| crystal | space group | case | method | remark | result |
|---|---|---|---|---|---|
| bare Co(0001) | - | ordered monolayer of the alkyne C12H5F17 (R-C≡CH → RCC* + ½ H2, R = 1H,1H,2H,2H-perfluorodecyl), 2.72 molecules per nm², 1 per cell | r2SCAN+rVV10 on rev-vdW-DF2 geometries | this kind of calculation missed its lab check; such changes were mostly too negative | change in work function after coating (Δφ) 0.26 eV |
| rutile GeO₂ | P4₂/mnm, no. 136 | W_Ge defect, with the pure elements as reservoirs | rev-vdW-DF2 with HSE06 band edges | not checked against measurements | midgap formation energy -1.05 eV; ground-state defect charge for E_F − E_V = E_g/2 2 e |
| WSe₂ | P6₃/mmc, no. 194 | 2H polytype, in tension along [10-10], other stresses relaxed | optB88-vdW | - | true stress in tension at 15% strain 16.9 GPa; true stress in tension at 17.5% strain 18.5 GPa; true stress in tension at 20% strain 19.8 GPa; true stress in tension at 22.5% strain 20.8 GPa; true stress in tension at 25% strain 21.5 GPa; true stress in tension at 27.5% strain 21.7 GPa |
| lone Mg adatom at a square-microfaceted A step on Os(0001) | - | - | transition-state theory on RPBE with r2SCAN+rVV10's prefactor | the same calculation in r2SCAN+rVV10 missed its lab check on barriers | step-down hop rate per path at 25 °C 5.3e+10 s⁻¹; step-down hop rate per path at 100 °C 1.1e+11 s⁻¹ |
| InGaZnO₄ | P2/m, no. 10 | Oᵢ–Al_Zn complex, with its cations ordered, net spin 0 μB at charge +1 and 1 μB at charge 0, in a metastable form at charge +1 | HSE06 | a lower electronic state was found; one charge is never the lowest (negative U); one vibration describes it poorly; such barriers missed their lab check, and real ones can be far lower | classical hole-capture energy barrier from the crossing of the configuration-coordinate curves, initial charge 0 0.09 eV |
| clean Ir(111) | - | band of the symmetric N-C stretch of CH3 bonded to N (one mode per cell) at the reacting site before the step NMe2* + H* → HNMe2 (earlier: HNMe2 dissociates at a bond to H), 1.0 nm² cell | rev-vdW-DF2 | such values missed their lab check in r2SCAN+rVV10 | harmonic frequency 894 cm⁻¹ |
| wurtzite AlN | P63mc | Ca on Al's site next to S on N's site, charge 0 | r2SCAN | - | mean Bader charge per atom for 3 N atoms lying 2.6 Å from the defect center -2.30 e; mean Bader charge per atom for 3 Al atoms lying 2.8 Å from the defect center 2.38 e; N Bader charge (one atom, 3.8 Å from the defect center) -2.38 e; mean Bader charge per atom for 3 Al atoms lying 3.8 Å from the defect center 2.39 e; mean Bader charge per atom for 3 N atoms lying 4.1 Å from the defect center -2.39 e; Al Bader charge (one atom, 4.2 Å from the defect center) 2.40 e |
| CH₃-precovered Mo(321) (7.2 CH₃ per nm²) with adsorbed MoO₂Br₂ | - | 1.11 nm² cell | RPBE//rev-vdW-DF2 | the same calculation in rev-vdW-DF2 missed its lab check on clean surfaces; the layer rearranges into a higher form than its reference, and a lower one may exist; an adsorbed state may be short-lived; it may split as it lands; the search may have missed a lower arrangement of the layer | adsorption energy difference from the bare surface (positive if weaker) 3.68 eV |
| the third intermediate in the aqueous cleavage of the Hf-N bond of Hf(OH)3-NHHf(OH)3 (a cluster model of the oxidised surface of a nitride of Hf) by H2O2 (keeping its O-O bond) | - | 3 further explicit waters, etchant at 1 mol/L, a path on which the metal first binds the new group; at this point: with the bond whole and a new group other than water on the metal | B3LYP-D4/C-PCM | - | Hf–N distance to the leaving group 2.280 Å |
| amorphous Ga-Zn-O with Ga:Zn = 5:1 | - | Ga atom (bonded to 5 O; 3.08 Å from the defect) at interstitial H (charge -1; as H on metal; nearest metals Ga at 1.6 Å, Ga at 2.6 Å, Ga at 2.7 Å, Ga at 2.8 Å and Zn at 2.9 Å) | HSE06 on r2SCAN geometries | such values missed their lab check; a learned potential made the glass; usually not the lowest form at this charge; the sign means little, as η is near 1 | ⁷¹Ga quadrupole coupling C_Q (eQV_zz/h) -16.5 MHz |
| thermal ALD of Ni₂Al₃ on Al-terminated Ni₂Al₃(101̄1) using Ni(PF₃)₄ and then Al(CH₃)₃ | - | doses: 10 Pa for 2 s then 100 Pa for 10 s, with 5 s purges | a mean-field microkinetic model on r2SCAN+rVV10//rev-vdW-DF2 (worse than guessing on published processes) | this model missed its lab check; saturation is unsure, as dense layers rebuild the surface; the cycles deposit an excess of the co-reactant's metal, with solid C favoured; the co-reactant alone keeps depositing its own metal | net Al atom uptake per ALD cycle at 400 °C 69 atoms/nm²; net Ni atom uptake per ALD cycle at 400 °C 0.00 atoms/nm² |
| SiO₂ (amorphous) with 2.1 × 10¹⁴ OSiMe3/cm² and 2.1 × 10¹⁴ OH/cm² | - | etch step (*O)3Si(OH) + HF(g) + H2O(g) → (*O)2SiF(OH) + *OH + H2O(g) (HF breaking the Si-O back bond, with H2O as the proton's relay), at the Si that starts bonded to O at 1.60, O at 1.61, O at 1.62 and O at 1.65 Å, whose 1.61 Å bond breaks, 1.45 nm² cell | HSE06-D3(BJ)//r2SCAN+rVV10 with a ωB97M-V cluster correction | r2SCAN+rVV10 missed its lab check on barriers; a higher saddle may lie on the way; a lower path may exist; one patch of a glass that a learned potential made; one site of one small amorphous model; the product is barely a minimum | E(TS) − E(adsorbed products) 0.03 eV |
| the aqueous oxidation of the Si-Si bond of SiH(NH2)2-SiH3 (a cluster model of silicon-rich nitride) by peracetic acid | - | 3 further explicit waters, etchant at 1 mol/L, multistep oxidation | ωB97M-V/SMD//B3LYP-D4 | this method missed its lab check; the change with temperature is unreliable | free energy of activation ΔG_act (80 °C, max. rise from reactants or any prior minimum) 43.5 kJ mol⁻¹; log10(k_Eyring/s⁻¹) per bond at 80 °C with 1 mol/L etchant 6.4 |
| WO₃ in non-crystalline form | - | reaction W-O + H2O → W-OH + H-O of one molecule with one W-O bond, at one 1.69 Å bond picked as typical, with the attacked W bonded to 5 O, and the leaving O to 1 W | rev-vdW-DF2 on r2SCAN+rVV10 geometries | the same calculation in r2SCAN+rVV10 missed its lab check on reaction energies; a learned potential made the glass; its cells are open ones, with large voids; the search is unsure in glasses with a metal; the attacked bond doesn't fully break | product-state energy with the free molecule plus empty glass as the zero of energy (negative = more stable) -0.17 eV |
| P42/nmc-phase ZrO₂ (tetragonal) | - | clamped to the polar phase's (011) plane at +1% biaxial strain, in its own lowest orientation | LDA | the same calculation in r2SCAN+rVV10 missed its lab check | film energy relative to the polar orthorhombic phase (Pca2_1) film 33.6 meV per formula unit |
| RhCl₃* + Si* → RhCl₂* + SiCl* on Rh(111) predosed to 9.9 Si per nm² | - | 1.01 nm² cell | rev-vdW-DF2 | this method missed its lab check on clean surfaces' barriers; the clean surface's value is doubtful | change in apparent activation energy relative to the clean surface, both measured from the gas phase -0.47 eV |
| the aqueous conversion of [Fe(C7H4O3)(H2O)4]⁺ (octahedral, sextet, ligand bound by 1 carboxyl O and 1 phenolic O) to [Fe(C7H5O3)(OH)(H2O)3]⁺ (octahedral, sextet, ligand bound by 2 carboxyl O, protonated at phenolic O) | - | balanced by liquid water; ligand, in any protonation state: salicylate | PBE0-D3(BJ)/SMD//B3LYP-D4 with no outer waters | not checked against measurements | standard Gibbs energy difference (products − reactants) at 25 °C 18.6 kJ mol⁻¹ |
| reaction SiH3N(CH3)2* → N(CH3)2* + SiH3* on Si-terminated PtSi(011) (axes b < a < c) precovered with 3.8 PF3 per nm² | - | 1.58 nm² cell | optB88-vdW//rev-vdW-DF2 | the same calculation in rev-vdW-DF2 missed its lab check on clean surfaces' barriers; the barrier may be far too high, as the path may not begin at the reactant's lowest pose; counts from the reactant's rearranged layer; the top may be too high, as its layer is in a higher form than the reactant's | change in apparent activation energy relative to the clean surface, both measured from the gas phase 0.60 eV |
| (Zn, Hf)-codoped w-Al₀.₇₅Sc₀.₂₅N with Zn on 2.08% and Hf on 2.08% of cation sites | - | stress-free, one quasi-random Al34Sc12HfZnN48 cell, lowest unconstrained path found for polarization reversal in 48 formula units | HSE06 on r2SCAN+rVV10 geometries | - | computed E_g (at the transition state) 4.06 eV |
| amorphous In-Ga-Zn oxide (In:Ga:Zn = 1:4:1) | - | nearest metal to an H on metal at an O vacancy holding one H (charge +1) | HSE06 on r2SCAN geometries | such values missed their lab check; a learned potential made the glass | mean abs(C_Q) of ⁷¹Ga for 21 sites with Ga as that atom 22.0 MHz; lower end of the range of unsigned ⁷¹Ga quadrupole couplings C_Q at 21 such gallium sites 11.7 MHz; maximum absolute ⁷¹Ga quadrupolar coupling constant C_Q among 21 sites where that atom is Ga 29.5 MHz; ⁷¹Ga NMR C_Q magnitude spread (1σ, 21 sites where that atom is Ga) 5.2 MHz; mean ⁷¹Ga NQCC magnitude C_Q, averaged over the 14 sites bonded to 3 O and 1 H 23.4 MHz; mean ⁷¹Ga NQCC magnitude C_Q, averaged over the 7 sites bonded to 4 O and 1 H 19.2 MHz |
| aqueous [TaO(C2H4NO2)2(OH)2]⁻ | - | pentagonal bipyramidal, singlet, ligand bound by 2 amine N and 2 carboxyl O; ligand, in any protonation state: glycinate | B3LYP-D4/C-PCM with no outer waters | - | largest harmonic wavenumber 3815 cm⁻¹ |
| YAl₃N₄ | Cm, no. 8 | Gd_Y defect, an ordered alloy | DD-RSH-CAM | this charge state isn't settled | nearest-neighbour distance d_NN of Gd (neighbour: N), charge +2 2.16 Å; off-center distance of the Gd dopant, charge state +2 0.34 Å; nearest-neighbour distance d_NN of Gd (neighbour: N), charge +1 2.13 Å; off-center distance of the Gd dopant, charge state +1 0.14 Å; nearest-neighbour distance d_NN of Gd (neighbour: N), charge 0 2.15 Å; off-center distance of the Gd dopant, charge state 0 0.01 Å |
| HfAl₂O₅ in non-crystalline form | - | reaction Hf-O + NH3 → Hf-NH2 + H-O of one molecule with one Hf-O bond, at one 1.96 Å bond picked for a low product, with the attacked Hf bonded to 6 O, and the leaving O to 2 Hf at an angle of 139° to the bond | transition-state theory on r2SCAN+rVV10 | not checked against measurements; a learned potential made the glass; other bonds change too; includes the molecule's move from another atom, where it may react more easily; leaves out any barrier to the bond's final parting; no tunnelling or back reaction | log₁₀ A (pre-exponential factor A in s⁻¹, with zero-point correction, 25 °C) 15.1; log₁₀ A (pre-exponential factor A in s⁻¹, with zero-point correction, 400 °C) 13.9; log₁₀ A (pre-exponential factor A in s⁻¹, with zero-point correction, 900 °C) 13.6 |
| amorphous In-Zn-O with In:Zn = 2:1 | - | O atom (bonded to 4 Zn; 2.41 Å from the defect) at interstitial H (charge -1; as a hydroxyl; nearest metals Zn at 2.5 Å, In at 2.5 Å, Zn at 2.5 Å, In at 2.9 Å and Zn at 3.1 Å) | LAK on r2SCAN geometries | such values missed their lab check; a learned potential made the glass; it may ionize in a larger cell; metals trap two of the electrons, and in HSE06 such forms are almost never as stable as charge +1 | ¹⁷O QCC (C_Q) 2.43 MHz |
| first intermediate in the aqueous cleavage of the Si-Ge bond of Si(GeH3)2(OH)-GeH3 (a cluster model of SiGe) by F⁻ with NH4⁺ | - | 3 further explicit waters, etchant at 1 mol/L, its parts already together, associative path; at this point: adduct | B3LYP-D4/C-PCM | - | Si–Ge distance to the leaving group 2.409 Å; Si-F bond length (entering group) 1.813 Å; ∠(new bond, bond to LG) 91 degrees |
| zinc-blende SiGe | F-43m | Ag on Si's site, an ordered alloy, charge 0, spin 1/2, about Cs symmetry, nucleus: Ag with 4 Ge at 2.47 to 2.54 Å, part of the defect, 2.53 Å from the atom with the most spin | r2SCAN on HSE06 geometries | transition-metal guests' couplings missed their lab check; not the lowest state that a search found; not HSE06's ground state; may be spin-contaminated; sensitive to the k-mesh; rough, as it's sensitive to the k-mesh | silver-107 anisotropic hyperfine interaction parameter b (with A∥ = a + 2b) 23.9 MHz |
| amorphous oxide with a metal composition of In:Ga:Zn = 2:1:2 | - | In atom (bonded to 4 O at 2.00 to 2.10 Å) (the lower in coupling of 2 such), defect-free, quenched sample 6 | r2SCAN | such values missed their lab check, which had only other elements; a learned potential made the glass | quadrupole coupling constant C_Q of ¹¹⁵In -245 MHz; EFG tensor asymmetry 0.84 |
| an extra W atom in hydrogenated amorphous silicon carbonitride (SiCN:H) with 21% H | - | Fermi level at mid-gap | PBEsol on r2SCAN geometries | not checked against measurements; the glass is a bond-switching model; no lower charge was tried; the guest binds to a flaw of the glass in some cells | q of the most stable charge state 0.00 e |
| the reaction SiH4* → SiH3* + H* on Ru/Si-terminated CsCl-type RuSi(110) precovered with 6.2 CO per nm² | - | 0.97 nm² cell | harmonic transition-state theory on RPBE//rev-vdW-DF2 | - | log10 of the reverse rate coefficient in s⁻¹ per surface site at 300 °C, for unit coverages of the reacting species 4.9; log10 of the probability of reaction per impinging gas molecule at 300 °C, provided the layer does not block it -8.8 |
| amorphous In-Ga-Zn oxide (In:Ga:Zn = 10:1:1) | - | In atom (bonded to 5 O; 3.78 Å from the defect) at an O vacancy with one H 2.1 Å away (charge -1; as H on metal; the missing O was bonded to 3 In and 1 Zn; the metals nearest to the vacant site are In at 1.6 Å, In at 1.8 Å, Zn at 2.4 Å, In at 2.8 Å and In at 3.5 Å) | r2SCAN | not checked against measurements; a learned potential made the glass; it may ionize in a larger cell; metals trap two of the electrons, and in HSE06 such forms are almost never as stable as charge +1; without the cell's charged background, about 0.2 eV higher per unit of positive charge; with the core hole its sign may differ | initial-state contribution to the In 1s binding energy shift from the average over In atoms in the defect-free film 0.19 eV; initial-state ΔBE(In 1s) vs. the same atom without the defect 0.07 eV |
| association complex formed by AlH(CH₃)Cl and AlH₃ in the gas phase before they exchange ligands to yield AlH₂Cl and AlH₂(CH₃) | - | singlet | ωB97M-V//ωB97X-D3(BJ) | not checked against measurements | ΔH(298 K) relative to separated reactants -127.9 kJ mol⁻¹ |
| amorphous Ga-Zn-O with Ga:Zn = 1:5 | - | O atom (bonded to 1 Ga and 3 Zn; 2.74 Å from the defect) at an O vacancy holding one H (charge +1; as H on metal; the missing O was bonded to 2 Ga and 1 Zn; nearest metals Ga at 1.7 Å, Zn at 2.0 Å, Ga at 2.9 Å, Zn at 3.1 Å and Ga at 3.4 Å) | r2SCAN | such values missed their lab check; a learned potential made the glass | ¹⁷O QCC (C_Q) 2.53 MHz; EFG tensor asymmetry 0.12 |